Calculated properties

| Crystal | System | Theory | Remark | Result |
|---|---|---|---|---|
| amorphous mixed oxide of indium, gallium and zinc in the atomic proportions 2:1:3 | In atom (with a share of the trapped electrons; neighbours O at 2.17, 2.24, 2.27, 2.28 and 2.42 Å; nearest metal Zn at 2.87 Å; 4.22 Å from the defect) at interstitial H (charge -1; as a hydroxyl; nearest metals Zn at 2.3 Å, Zn at 2.4 Å, Ga at 2.7 Å, Zn at 2.9 Å and Ga at 3.0 Å) | HSE06 on r²SCAN geometries | such values missed their lab check, which had only other elements; a learned potential made the glass; it may ionize in a larger cell; metals trap two of the electrons, and in HSE06 such forms are almost never as stable as charge +1 | ¹¹⁵In quadrupole coupling C_Q (eQV_zz/h) 203 MHz; ηQ 0.78 |
| amorphous mixed oxide of indium, gallium and zinc in the atomic proportions 3:1:1 | In atom (neighbours O at 2.12, 2.17, 2.19, 2.21 and 2.40 Å; H at 1.91 Å; nearest metal In at 3.12 Å; 1.91 Å from the defect) at an O vacancy holding two H (charge 0; as two H on metals; the missing O was bonded to 3 In and 1 Zn; nearest metals In at 2.1 Å, In at 2.1 Å, Zn at 2.3 Å, In at 2.5 Å and Zn at 2.9 Å) | HSE06 on r²SCAN geometries | such values missed their lab check, which had only other elements; a learned potential made the glass | ¹¹⁵In quadrupole coupling C_Q (eQV_zz/h) 129 MHz; ηQ 0.70 |
| amorphous mixed oxide of indium, gallium and zinc in the atomic proportions 5:1:3 | In atom (bonded to 5 O; 3.99 Å from the defect) at interstitial H (charge -1; as H on metal; nearest metals In at 2.0 Å, In at 2.0 Å, Zn at 2.6 Å, Zn at 3.0 Å and Ga at 3.2 Å) | LAK on r²SCAN geometries | such values missed their lab check, which had only other elements; a learned potential made the glass; usually not the lowest form at this charge; the sign means little, as η is near 1 | ¹¹⁵In quadrupole coupling C_Q (eQV_zz/h) 108 MHz |
| amorphous mixed oxide of indium, gallium and zinc in the atomic proportions 4:1:1 | In atom (bonded to 5 O; to 6 O without the defect; 2.16 Å from the defect) at an O vacancy holding one H (charge -1; as H on metal; the missing O was bonded to 2 In, 1 Ga and 1 Zn; nearest metals Zn at 2.0 Å, In at 2.2 Å, In at 2.3 Å, Ga at 2.5 Å and Ga at 3.3 Å) | r2SCAN meta-GGA | such values missed their lab check, which had only other elements; a learned potential made the glass; it may ionize in a larger cell; metals trap two of the electrons, and in HSE06 such forms are almost never as stable as charge +1 | ¹¹⁵In quadrupole coupling C_Q (eQV_zz/h) -106 MHz; ηQ 0.81 |
| amorphous mixed oxide of indium, gallium and zinc in the atomic proportions 1:1:4 | In atom (bonded to 5 O; 2.71 Å from the defect) at interstitial H (charge +1; as a hydroxyl; nearest metals Zn at 2.4 Å, Zn at 2.4 Å, Zn at 2.5 Å, Zn at 2.7 Å and In at 2.7 Å) | r2SCAN meta-GGA | such values missed their lab check, which had only other elements; a learned potential made the glass | ¹¹⁵In quadrupole coupling C_Q (eQV_zz/h) -249 MHz; ηQ 0.72 |
| amorphous In-Zn-O with In:Zn = 5:1 | In atom (bonded to 6 O; 3.71 Å from the defect) at an O vacancy (charge +2; the missing O was bonded to 3 In; nearest metals In at 1.9 Å, In at 2.1 Å, In at 3.0 Å, In at 3.6 Å and In at 3.7 Å) | r2SCAN meta-GGA | such values missed their lab check, which had only other elements; a learned potential made the glass; includes a lasting rearrangement of the glass | ¹¹⁵In quadrupole coupling C_Q (eQV_zz/h) 257 MHz; ηQ 0.42 |
| amorphous In-Ga oxide (In:Ga = 3:1) | In atom (bonded to 6 O at 2.06 to 2.59 Å), defect-free, quenched sample 7 | r²SCAN with semicore states | such values missed their lab check, which had only other elements; a learned potential made the glass | ¹¹⁵In quadrupole coupling C_Q (eQV_zz/h) -269 MHz |
| amorphous In-Ga-O with In:Ga = 2:1 | In atom (bonded to 4 O and 1 H; to 5 O without the defect; 1.90 Å from the defect) at interstitial H (charge -1; as H on metal; nearest metals Ga at 1.7 Å, In at 1.9 Å, In at 2.9 Å, In at 3.2 Å and Ga at 3.6 Å) | r2SCAN meta-GGA | such values missed their lab check, which had only other elements; a learned potential made the glass; usually not the lowest form at this charge | ¹¹⁵In quadrupole coupling C_Q (eQV_zz/h) 269 MHz; ηQ 0.44 |